N on O's site near the interface of amorphous Al2O3 on ZnO(11-20), 2.3 Å from interface 1 on the ZnO side; TASK (remark: one site in one model; a metastable level in HSE06; the same calculation in HSE06 missed its lab check); E(+2/+1) − EV, with EV of ZnO: 0.89 eV